{"formula": "thermal ALD of TiSi2 onto the (131) surface of C54 TiSi2 (a < b < c axis convention), Si/Ti-terminated, from Ti[CH3CH(CH3)O]4 and then SiH2I2", "case": "doses: 10 Pa for 2 s then 100 Pa for 10 s, with 5 s purges", "xc": "a mean-field microkinetic model on r2SCAN+rVV10//rev-vdW-DF2 (worse than guessing on published processes)", "remark": "this model missed its lab check; growth from the precursor alone may be false; the model has no sink for the precursor's carbon, so any that stays limits growth; saturation is unsure, as dense layers rebuild the surface; no growth of TiSi2, with solid SiC favoured; that may be false, as this functional puts deposition too far uphill", "net growth per cycle (GPC) of Si at 100 °C [atoms/nm²]": 0.00, "net growth per cycle (GPC) of Ti at 100 °C [atoms/nm²]": 0.00, "net growth per cycle (GPC) of Si at 200 °C [atoms/nm²]": 0.00, "net growth per cycle (GPC) of Ti at 200 °C [atoms/nm²]": 0.00, "net growth per cycle (GPC) of Si at 400 °C [atoms/nm²]": 0.00, "net growth per cycle (GPC) of Ti at 400 °C [atoms/nm²]": 0.00}
{"formula": "thermal ALD of Ti5Si3 on Si/Ti-terminated Ti5Si3(0001) using Ti(CH3)Cl3, SiH4 and H2 in sequence", "case": "doses: 10 Pa for 2 s then 100 Pa for 10 s then 100 Pa for 10 s, with 5 s purges", "xc": "a mean-field microkinetic model on optB88-vdW//rev-vdW-DF2 (worse than guessing on published processes)", "remark": "this model missed its lab check; growth from the precursor alone may be false; the model has no sink for the precursor's carbon, so any that stays limits growth; saturation is unsure, as dense layers rebuild the surface; no growth of Ti5Si3, with solid TiC favoured; that may be false, as this functional puts deposition too far uphill", "net growth per cycle (GPC) of Si at 100 °C [atoms/nm²]": 0.00, "net growth per cycle (GPC) of Ti at 100 °C [atoms/nm²]": 0.00}